Computed values

aqueous reaction Si(NH2)2F-NH2 + OH⁻ (Si–N scission, SiN_x cluster model), microsolvated by 3 extra waters, 1 mol/L etchant, associative route by ωB97M-V/C-PCM//B3LYP-D4 (remark: this method missed its lab check; in ωB97M-V/SMD it lies below a neighboring minimum, so is no barrier from that side) => TS3 free energy referenced to the free reactants (H transfer, 25 °C) 1.0 kJ mol⁻¹, Gibbs free energy change at 25 °C on going from the separated reactants to transition state 4 (breaking of the Si-N bond) -1.9 kJ mol⁻¹
wurtzite GaN(0001) sandwiched between short-circuited Zr-terminated ZrB2(0001) electrodes, thickness = 8 cation planes, misfit strain applied to the AlB2-type ZrB2 electrodes, abrupt interfaces and a single domain assumed by r2SCAN+rVV10 (remark: not checked against measurements; carriers spilled into the film in r2SCAN+rVV10, so barriers and fields reflect a pinned band edge, not the interface) => E⊥ in the film (normal to the film plane, negative if opposing P) 9.2 MV/cm
gas-phase dissociative electron attachment e⁻ + PH2(OMe) → PH(OMe) + H⁻ by PBE0-D3(BJ)//ωB97X-D3(BJ) (remark: not checked against measurements) => Eth (thermochemical, 0 K) 2.58 eV
fluorinated m-HfO2(-111) slab with 18.3 F atoms per nm² of surface, surface F atom (bonded to Hf; 0.5 Å below the adsorbate-free surface's top heavy atom; one of 2 alike) beside intact adsorbed pyridine, coverage 0.76 × 10¹⁴ cm⁻² by r2SCAN+rVV10 (remark: the surface is metastable, as it has a lower form; a bond of the surface opens) => length of the F–Hf bond 1.91 Å
(CH3)3CNH2(ads) → CH3C(CH2)(CH3)NH2(ads) + H(ads) on the Cu(111) surface by r2SCAN+rVV10//rev-vdW-DF2 (remark: not checked against measurements) => reaction energy for separately adsorbed reactants and products 0.67 eV
electron-impact ion-pair formation from gas-phase Ag(PF3) giving Ag⁺ + PF3⁻ by ωB97M-V//ωB97X-D3(BJ) (remark: not checked against measurements; unsure, as CCSD(T) disagrees) => Eth (thermochemical, 0 K) 7.67 eV
GaN, As_{Ga}, q = +2, n_def = 1 × 10²⁰ cm⁻³, no scattering by free carriers by r2SCAN + T-matrix and Boltzmann transport (remark: this method missed its lab check on dopants that give free carriers; the defect's scattering is probably a little low) => average phonon-defect scattering rate at 1 THz due to force-constant changes only 0.0071 ns⁻¹, average phonon-defect scattering rate at 1.5 THz due to force-constant changes only 0.042 ns⁻¹, average phonon-defect scattering rate at 2 THz due to force-constant changes only 0.15 ns⁻¹, average phonon-defect scattering rate at 3 THz due to force-constant changes only 1.2 ns⁻¹, average phonon-defect scattering rate at 4 THz due to force-constant changes only 7.3 ns⁻¹, average phonon-defect scattering rate at 6 THz due to force-constant changes only 36 ns⁻¹
NiI2(ads) on NiAl(110) with Al/Ni termination by rev-vdW-DF2 (remark: this method missed its lab check) => Ead (negative = bound) -3.59 eV, formation energy E_f with respect to solid nickel and gaseous HI and H2 -2.70 eV